Simulation summary

With r²SCAN, we obtain for TaPd2 on AlAs(001) an interface energy of 0.62 J/m².

Calculations on Mg on top of Ge(001) with r²SCAN yield an interface energy of 0.16 J/m².